## W in place of Ti at the interface of TiC(111) on 4H-SiC(000-1), 0.76×10¹⁴ per cm²
r²SCAN results
remark: an idealized interface; this method failed its lab check on Si and Ge
segregation energy (from the interior of TiC): 0.39 eV
shift of the electron barrier (doped less clean): 0.04 eV

## B in place of Al or Ga at the interface of AlAs on GaAs(001), 1.56×10¹⁴ per cm²
HSE06 results
segregation energy (from the interior of GaAs): 0.00 eV
segregation energy (from the interior of AlAs): -0.15 eV
partition energy (inside AlAs less inside GaAs): 0.15 eV
shift of the band offsets (AlAs less GaAs): 0.00 eV

## interfacial Fe interstitial in a β-phase Si<sub>3</sub>N<sub>4</sub> film on Si(111), 1.95×10¹⁴ cm⁻²
HSE06 results
remark: another sort of site lies lower; an idealized interface; this method failed its lab check
segregation energy (from the interior of Si): -0.45 eV
potential step from the dopant (rise of Si3N4's bands against Si's): 0.28 eV

## Sb in place of Si at the interface of C54-TiSi2(010) on Si(001), 1.35×10¹⁴ per cm²
HSE06 results
remark: the contact is strongly strained; the reference site may not be converged; an idealized interface; the same calculation in r2SCAN failed its lab check
segregation energy (from the interior of Si): -1.08 eV
segregation energy (from the interior of C54-TiSi2): -0.54 eV
partition energy (inside C54-TiSi2 less inside Si): -0.54 eV

## Ti in place of Ni at the interface of NiGe(010) on Ge(001), 0.78×10¹⁴ per cm²
r²SCAN results
remark: an idealized interface; this method failed its lab check
segregation energy (from the interior of NiGe): -0.71 eV

## interfacial tin impurity on silicon lattice sites, MoSi<sub>2</sub>(110) on Si(111), 1.95×10¹⁴ cm⁻²
HSE06 results
remark: a nearly equal site gives another shift; the contact is strongly strained; an idealized interface; the same calculation in r2SCAN failed its lab check
segregation energy (from the interior of Si): -0.49 eV
segregation energy (from the interior of MoSi2): -2.27 eV
partition energy (inside MoSi2 less inside Si): 1.78 eV

## S in place of Si at the interface of TiSi(001) on Si(111), 1.95×10¹⁴ per cm²
HSE06 results
remark: the contact is strongly strained; a lone dopant may differ; an idealized interface; the same calculation in r2SCAN failed its lab check
segregation energy (from the interior of TiSi): -1.09 eV

## interstitial F at the TiC(111)/4H-SiC(000-1) interface, 3.05×10¹⁴ cm⁻²
HSE06 results
remark: the reference site may not be converged; a lone dopant may differ; an idealized interface; the same calculation in r2SCAN failed its lab check on Si and Ge
segregation energy (from the interior of 4H-SiC): -2.10 eV
segregation energy (from the interior of TiC): -0.73 eV
partition energy (inside TiC less inside 4H-SiC): -1.36 eV

## F as an interstitial at the interface of ScSi(010) on Si(001), 1.69×10¹⁴ per cm²
HSE06 results
remark: an idealized interface; the same calculation in r2SCAN failed its lab check
segregation energy (from the interior of Si): -2.17 eV
segregation energy (from the interior of ScSi): 0.07 eV
partition energy (inside ScSi less inside Si): -2.24 eV

## S-for-N substitution at the TiN(111)/GaN(10-10) interface, 0.76×10¹⁴ cm⁻²
r²SCAN results
remark: the contact is strongly strained; the reference site may not be converged; an idealized interface; this method failed its lab check on Si and Ge
segregation energy (from the interior of GaN): -1.71 eV
segregation energy (from the interior of TiN): -2.17 eV

## Sb replacing P at the interface between In<sub>0.5</sub>Al<sub>0.5</sub>P and the In<sub>0.5</sub>Ga<sub>0.5</sub>P(001) substrate, 0.78×10¹⁴ cm⁻²
r²SCAN results
segregation energy (from the interior of In0.5Ga0.5P): 0.00 eV
segregation energy (from the interior of In0.5Al0.5P): -0.19 eV
shift of the band offsets (In0.5Al0.5P less In0.5Ga0.5P): 0.00 eV

## interfacial tin impurity on silicon lattice sites, NiSi(100) on Si(111), 1.3×10¹⁴ cm⁻²
HSE06 results
remark: the contact is strongly strained; an idealized interface; the same calculation in r2SCAN failed its lab check
segregation energy (from the interior of Si): -0.21 eV
segregation energy (from the interior of NiSi): -0.58 eV
partition energy (inside NiSi less inside Si): 0.38 eV

## Mo substituting for Ti at the C49-TiSi<sub>2</sub>(010)/Si(001) interface, 0.84×10¹⁴ cm⁻²
r²SCAN results
remark: the contact is strongly strained; an idealized interface; this method failed its lab check
segregation energy (from the interior of C49-TiSi2): -0.84 eV

## interstitial H at the SiO<sub>2</sub>/Si(001) interface, abrupt model, 1.69×10¹⁴ cm⁻²
HSE06 results
remark: another sort of site lies lower; a nearly equal site gives another shift; an idealized interface; this method failed its lab check
segregation energy (from the interior of Si): -0.15 eV
potential step from the dopant (rise of SiO2's bands against Si's): -0.12 eV

## aluminum replacing silicon at the interface between NiSi<sub>2</sub>(001) and Si(001), 1.69×10¹⁴ cm⁻²
HSE06 results
remark: the reference site may not be converged; an idealized interface; the same calculation in r2SCAN failed its lab check
segregation energy (from the interior of Si): -1.92 eV
segregation energy (from the interior of NiSi2): 0.18 eV
partition energy (inside NiSi2 less inside Si): -2.11 eV

## SiO<sub>2</sub>/Si(110) abrupt interface with Al substituted for Si, 0.8×10¹⁴ cm⁻²
r²SCAN results
remark: an idealized interface; this method failed its lab check
segregation energy (from the interior of Si): -0.71 eV

## C_Si at the C49-TiSi<sub>2</sub>(021)/Si(110) interface, 1.19×10¹⁴ cm⁻²
r²SCAN results
remark: the contact is strongly strained; an idealized interface; this method failed its lab check
segregation energy (from the interior of Si): -0.88 eV
segregation energy (from the interior of C49-TiSi2): -1.51 eV
partition energy (inside C49-TiSi2 less inside Si): 0.63 eV

## N in place of Si at the interface of NiSi(010) on Si(001), 1.69×10¹⁴ per cm²
HSE06 results
remark: another sort of site lies lower; a nearly equal site gives another shift; a lone dopant may differ; an idealized interface; the same calculation in r2SCAN failed its lab check
segregation energy (from the interior of Si): -1.90 eV
segregation energy (from the interior of NiSi): -3.48 eV
partition energy (inside NiSi less inside Si): 1.58 eV
shift of the electron barrier (doped less clean): 0.14 eV

## interfacial silicon impurity on germanium lattice sites, TiGe<sub>2</sub>(010) on Ge(001), 1.24×10¹⁴ cm⁻²
r²SCAN results
remark: the contact is strongly strained; an idealized interface; this method failed its lab check
segregation energy (from the interior of Ge): -0.07 eV
segregation energy (from the interior of TiGe2): -0.02 eV
partition energy (inside TiGe2 less inside Ge): -0.04 eV

## WSi<sub>2</sub>(110)/Si(001) interface with interstitial O, 1.12×10¹⁴ cm⁻²
r²SCAN results
remark: another sort of site lies lower; an idealized interface; this method failed its lab check
segregation energy (from the interior of Si): -0.68 eV
segregation energy (from the interior of WSi2): -4.49 eV
partition energy (inside WSi2 less inside Si): 3.81 eV
shift of the electron barrier (doped less clean): 0.02 eV

## Ge/Si<sub>0.25</sub>Ge<sub>0.75</sub>(001) heterojunction with an interfacial Ge or Si atom replaced by Ga, 0.79×10¹⁴ cm⁻²
r²SCAN results
remark: the alloy is an ordered stand-in
segregation energy (from the interior of Si0.25Ge0.75): -0.10 eV
segregation energy (from the interior of Ge): 0.03 eV

## interfacial gallium impurity on silicon lattice sites, Er<sub>3</sub>Si<sub>5</sub>(11-21) on Si(001), 0.42×10¹⁴ cm⁻²
r²SCAN results
remark: an idealized interface; this method failed its lab check
segregation energy (from the interior of Si): -1.00 eV
segregation energy (from the interior of Er3Si5): -0.07 eV
shift of the electron barrier (doped less clean): -0.01 eV

## As in place of Si at the interface of PtSi(110) on Si(111), 1.3×10¹⁴ per cm²
HSE06 results
remark: a nearly equal site gives another shift; an idealized interface; the same calculation in r2SCAN failed its lab check
segregation energy (from the interior of Si): -0.55 eV
segregation energy (from the interior of PtSi): -1.14 eV
partition energy (inside PtSi less inside Si): 0.59 eV
shift of the electron barrier (doped less clean): -0.45 eV

## Sn in place of Ga at the interface of Pt(311) on GaN(10-10), 2.02×10¹⁴ per cm²
HSE06 results
remark: the reference site may not be converged; a lone dopant may differ; an idealized interface; the same calculation in r2SCAN failed its lab check on Si and Ge
segregation energy (from the interior of GaN): -2.45 eV

## F as an interstitial at the interface of In0.5Ga0.5P on GaAs(001), 1.56×10¹⁴ per cm²
r²SCAN results
segregation energy (from the interior of GaAs): -0.30 eV
segregation energy (from the interior of In0.5Ga0.5P): -0.24 eV
partition energy (inside In0.5Ga0.5P less inside GaAs): -0.07 eV

## S replacing As at the interface between Al<sub>0.25</sub>Ga<sub>0.75</sub>As and the GaAs(001) substrate, 1.56×10¹⁴ cm⁻²
r²SCAN results
segregation energy (from the interior of GaAs): -0.09 eV
segregation energy (from the interior of Al0.25Ga0.75As): 0.00 eV
partition energy (inside Al0.25Ga0.75As less inside GaAs): -0.09 eV

## Pt in place of Zr at the interface of ZrB2(0001) on GaN(0001), 2.85×10¹⁴ per cm²
HSE06 results
remark: a lone dopant may differ; an idealized interface; the same calculation in r2SCAN failed its lab check on Si and Ge
segregation energy (from the interior of ZrB2): -2.86 eV

## P replacing N at the interface between In<sub>0.25</sub>Ga<sub>0.75</sub>N and the GaN(0001) substrate, 2.85×10¹⁴ cm⁻²
HSE06 results
segregation energy (from the interior of GaN): -0.40 eV
segregation energy (from the interior of In0.25Ga0.75N): -0.13 eV
partition energy (inside In0.25Ga0.75N less inside GaN): -0.26 eV
shift of the band offsets (In0.25Ga0.75N less GaN): -0.15 eV

## TiGe<sub>2</sub>(010)/Ge(001) interface with interstitial O, 1.24×10¹⁴ cm⁻²
HSE06 results
remark: another sort of site lies lower; the contact is strongly strained; an idealized interface; the same calculation in r2SCAN failed its lab check
segregation energy (from the interior of Ge): -2.05 eV
segregation energy (from the interior of TiGe2): -1.99 eV
partition energy (inside TiGe2 less inside Ge): -0.06 eV

## In<sub>0.5</sub>Al<sub>0.5</sub>As/InP(001) heterojunction with an interfacial Cu interstitial, 1.43×10¹⁴ cm⁻²
r²SCAN results
segregation energy (from the interior of InP): -0.01 eV
segregation energy (from the interior of In0.5Al0.5As): -0.03 eV
partition energy (inside In0.5Al0.5As less inside InP): 0.02 eV

## Sn substituting for Al or Ga at the AlAs/GaAs(001) interface, 1.56×10¹⁴ cm⁻²
r²SCAN results
segregation energy (from the interior of GaAs): -0.04 eV
segregation energy (from the interior of AlAs): 0.02 eV
partition energy (inside AlAs less inside GaAs): -0.06 eV

## substitutional P on Ge or Si sites at the Ge/Si(001) interface, 0.84×10¹⁴ cm⁻²
r²SCAN results
segregation energy (from the interior of Si): 0.04 eV
segregation energy (from the interior of Ge): -0.25 eV